Formula	System	Functional	¹⁷O isotropic hyperfine coupling constant [MHz]	A_dip(¹⁷O) (A∥ = A_iso + 2A_dip) [MHz]	Oxygen-17 quadrupole coupling constant (QCC) [MHz]	Voronoi atomic spin population ρ [electrons]
baddeleyite-type hafnia	oxygen-site carbon adjacent to oxygen-site sulfur, charge +1, spin 1/2, on the O site with 3 Hf at a mean 2.08 Å and the O site with 3 Hf at a mean 2.08 Å, about C1 symmetry, nucleus: O with 3 Hf at 2.04 to 2.16 Å, 3.93 Å from the atom with the most spin	PBEsol on HSE06 geometries	-5.07	-4.43	0.68	0.029